Task: estimate the HSE06+D3(BJ) result for cristobalite-type boron arsenate (under 10 GPa pressure).
Answer: computed smallest direct gap 6.739 eV

Task: estimate the GW (G0W0@PBE) result for zinc-blende InP (space group F-43m) (+0.75% uniaxial strain along [001]).
Answer: computed smallest direct gap 1.256 eV
Experiment gives unstrained InP (sphalerite, F-43m) a band gap of 1.3 eV.

Q: What does r2SCAN give for MoNbW (space group I4mm, No. 107)?
A: The resistivity from phonons at 300 K (in the basal plane) is 3.615 μΩ cm, the resistivity from phonons at 300 K (along c) is 4.589 μΩ cm, the electron-phonon coupling constant λ is 0.185 and the electrons' mean free path at 300 K is 25.20 nm.

Q: What does PBEsol give for AgPdSn2 (space group P-3m1, No. 164) (in the AgCuSn2 lattice)?
A: The density of states within about 0.2 eV of the Fermi level is 0.391 states/eV per atom, the mean Fermi velocity is 9.208 10⁵ m/s, the Drude plasma energy (mean over directions) is 7.059 eV, the Drude plasma energy (in the basal plane) is 7.628 eV, the Drude plasma energy (along c) is 5.754 eV and the resistivity times mean free path, ρλ (mean over directions) is 10.58 10⁻¹⁶ Ω m².